Simulation summary

Crystal	Symmetry	System	Theory	Remark	Result
solid In2(dmap)2(Me)4	-	disordered molecular crystal modeled as ordered, space group P21/c, 4 formula units in the primitive cell	rev-vdW-DF2	-	density 1.617 g/cm^3; lattice repeat distance along the unique axis 8.050 Å
SiOCH, modeled as methylated amorphous SiO2 with 2.8 Si-CH3 and 1.4 OH per nm²	-	RuO4 adsorbed on a full inhibitor layer of 1,3-dimethylimidazol-2-ylidene (bound by IMe + H* → C5H9N2*; 0.7 per nm²), in-plane cell area 1.45 nm²	transition-state theory on rev-vdW-DF2//r2SCAN+rVV10	not checked against measurements; one patch of a glass that a learned potential made; the slab may have a lower form; with estimated vibrations	log10 k_des (k_des in s⁻¹) for desorption of the intact molecule at 150 °C 12.6
hydroxylated monoclinic ZrO2(-111), with 4.5 bridging OH per nm²	-	reaction O-H* + Ru(EtCp)2 → O-Ru(EtCp)* + EtCpH (Ru(EtCp)2 = bis(ethylcyclopentadienyl)ruthenium) at a full inhibitor layer of butanal (bound by butanal + H* → C4H9O*; 3.0 per nm²), less one molecule per cell,, 1.33 nm² cell, gas at 10 Pa	transition-state theory on r2SCAN+rVV10	not checked against measurements; an unconfirmed saddle; the separated products may be too high; with estimated vibrations	log₁₀ of the net reaction rate per surface site (s⁻¹) at 150 °C, side reactions ignored -18.2; log₁₀ of the net reaction rate per surface site (s⁻¹) at 250 °C, side reactions ignored -15.1; log₁₀ of the net reaction rate per surface site (s⁻¹) at 350 °C, side reactions ignored -13.0
N dangling bond (backed by two Si) with added H near the interface of nitrided SiO2 on Si(001)	-	2.0 Å into the a-SiO2 from interface 2	HSE06	one site in one model; a lower structure may be missing; this method missed its lab check	binding energy E_b referenced to an isolated H atom, positive for a bound state, with the defect charge unchanged at 0 5.17 eV; energy gained on binding a free hydrogen atom when the Fermi level lies at the valence band maximum of silicon 4.93 eV; dissociation energy to release a free H atom with the Fermi level at midgap of Si (positive if bound) 4.37 eV; hydrogen binding energy referenced to the free atom for a Fermi level at the silicon conduction band edge (positive when bound) 3.81 eV
NaCl	Fm-3m	(110) surface, 15.8 Å slab, with a stepped cut in a cell of 5.60 × 7.92 Å, for the Na atom 2.00 Å below the outermost atom	r2SCAN	-	Bader charge 0.88 e; minimum Na-Cl distance 2.73 Å
Heusler ScNi2In	-	(001) surface orientation, in-plane transport direction orthogonal to [110], no grain boundaries, purely diffuse surface scattering	r2SCAN + a Boltzmann size-effect model	not checked against measurements; its bulk resistivity comes from a calculation that missed its lab check	ρ(295 K) of a square wire, w = h = 5 nm 35.7 μΩ·cm; ρ(295 K) of a square wire, w = h = 10 nm 24.6 μΩ·cm; ρ(295 K) of a square wire, w = h = 20 nm 19.3 μΩ·cm
β-ZrF4 (100) surface	-	ligand transfer F* + Si(CH3)3(NMe2) → NMe2* + SiF(CH3)3, which hands NMe2 to a top Zr atom (originally bonded to 6 F), 1.54 nm² slab cell	r2SCAN+rVV10	-	Bader charge of the reacting Zr atom at the transition state 2.81 e; Bader charge of the reacting F atom at the transition state -0.83 e; Bader charge of the reacting Si atom at the transition state 2.94 e; Bader charge of the reacting N atom at the transition state -1.25 e
amorphous HfO2 with 6.7 OH per nm²	-	tetrakis(dimethylamido)hafnium adsorbed on a full inhibitor layer of acetylacetone (enol) (bound by Hacac + OH* → C5H7O2* + H2O; 3.3 per nm²), less one molecule per cell,, 1.19 nm² cell	optB88-vdW//r2SCAN+rVV10	not checked against measurements; one patch of a glass that a learned potential made	molecular adsorption energy, E(surface + molecule) − E(surface) − E(molecule) -0.99 eV